Simulation summary

We ran HSE on TiOsFeAl (space group F-43m) (+3.6% biaxial strain in the (001) plane) and found that its density of states within about 0.2 eV of the Fermi level is 0.287 states/eV per atom, its spin polarisation near the Fermi level is 43.66 % and its largest spin moment on one atom is 3.154 μB.
When Hg2PdHf (space group P4/mmm, tetragonal) is calculated with MS-PBEl, the volume is 19 Å³/atom.
When V2MgB6 (space group P6/mmm, hexagonal) is calculated with TPSS, the density of states within about 0.2 eV of the Fermi level is 0.259 states/eV per atom.
We ran HSE12s on CuNi3 (space group I4/mmm, tetragonal) (remark: doubtful: the run may have ended in a false, metastable or unconverged electronic or spin state) and found that its density of states within about 0.2 eV of the Fermi level is 0.277 states/eV per atom, its spin polarisation near the Fermi level is -20.54 % and its largest spin moment on one atom is 1.039 μB.
We ran rev-vdW-DF2 on Cr2PdTe6 (space group P-31m) (+0.5% uniaxial strain along [11-20]) and found that its net moment is 0.6 μB/atom.
When indium orthotantalate (space group Cmcm, orthorhombic) (ε_biax = -1.6% in the (001) plane) is calculated with r²SCAN, the mean electron mass is 0.57 m_e.
We ran r²SCAN on Fe3Ge2 (space group R-3m) (spins parallel) (remark: doubtful) and found that its volume is 14 Å³/atom.
When Sc3Hf3MnTeSe (space group P-6) (spins ferromagnetic) is calculated with r²SCAN, the net moment is 0.2 μB/atom.
When MnLaNP (space group P4/nmm, tetragonal) ((110)-layered antiferromagnetic order) is calculated with TM, the calculated band gap is 0.0 eV.
We ran GGA-PBEsol on Fe3SrBa2O9 (space group P-3m1, trigonal) and found that its net moment is 0.7 μB/atom.
We ran LDA on AlPd3 (space group Pm-3m, cubic) and found that its volume is 14 Å³/atom.
We ran r2SCAN+rVV10 on CuAgPtCo (space group Pmm2, orthorhombic) (lattice parameters set to CoNiAgCu values) and found that its net moment is 0.5 μB/atom.
When NbSi3C4 (space group R3m, rhombohedral) is calculated with SevenNet-l3i5 (machine-learned potential), the shear modulus (Hill average) is 87.96 GPa, the Young's modulus (Hill average) is 228.2 GPa, the elastic constant C11 is 347.9 GPa, the elastic constant C12 is 117.0 GPa, the elastic constant C13 is 94.83 GPa and the elastic constant C33 is 379.9 GPa.
When Ag2MnCl4 (space group I-4) is calculated with GW (G0W0@HSE06), the calculated band gap is 4.6 eV.
When C2H18CdN2O12S2 (space group P-1, triclinic) (ε_biax = -0.8% in the (001) plane) is calculated with r2SCAN+D3(BJ) (remark: doubtful: the cell isn't fully relaxed), the hole mass (harmonic mean over directions) is 3.589 m_e, the energy relative to the unstrained cell is 0.294 meV/atom and the mean in-plane stress, positive in tension is -0.684 GPa.
When Ga2BaTe4 (space group Cccm, orthorhombic) (lattice parameters set to SrGa2Te4 values) is calculated with r²SCAN, the hole mass (harmonic mean over directions) is 0.582 m_e.
When BiAgCuF8 (space group Cm, monoclinic) (-1.5% strain applied along the [100] axis) is calculated with GGA-PBEsol, the density of states within about 0.4 eV of the Fermi level is 0.367 states/eV per atom, the spin polarisation near the Fermi level is -11.03 %, the largest spin moment on one atom is 0.654 μB, the energy relative to the unstrained cell is 0.606 meV/atom and the uniaxial stress, positive in tension is -0.426 GPa.
When Sc5CsS8 (space group C2/m, monoclinic) is calculated with MACE-MPA-0 (machine-learned potential), the bulk modulus is 45 GPa.
We ran HSE on ZrSc8P6 (space group R-3, rhombohedral) (1.5 GPa) and found that its density of states within about 0.4 eV of the Fermi level is 0.339 states/eV per atom.
When HHgOF (space group Pmn21, orthorhombic) is calculated with LDA (remark: doubtful), the hole mass (harmonic mean over directions) is 1.386 m_e.
When Y2ScAlO6 (space group R-3) (-0.8% uniaxial strain along [0001]) is calculated with LDA, the volume is 11 Å³/atom.
We ran r²SCAN on monoclinic ferric niobate (space group P2/c, monoclinic) (ε_biax = -2% in the (001) plane) and found that its net moment is 0.8 μB/atom.
We ran r²SCAN on RuAgCo (space group Pmm2) and found that its volume is 14 Å³/atom.
When AgRh7 (space group Fm-3m, cubic) (ε_biax = +1.2% in the (001) plane) is calculated with r²SCAN, the volume is 14 Å³/atom.